Calculated properties

## rhombohedral ScMgNiSb<sub>2</sub> (R3m)
r2SCAN results
magnetization M: 0.0 μB per atom